compound	symmetry	case	functional	magnetic moment [μB per atom]
Ru$_{3}$Co	Pmm2	-	revTPSS	0.15
IrRhCo$_{2}$	R$\bar{3}$m	strained +2.25% in shear between [0001] and [1$\bar{1}$00]	revTPSS	1.00
PtNi$_{2}$	I4/mmm	-	LAK	0.63
WNbCo6	P-6m2	-	DFT (PBEsol)	0.00
Ca$_{2}$LaFeO$_{6}$	R$\bar{3}$	-	PW91+U	0.30
TiSTe	P-6m2	-	rVV10	0.03
KTiOSe	Pmm2	-	DFT-LDA	0.25
WReS4	P-6m2	at 4.5 GPa	r2SCAN meta-GGA	0.00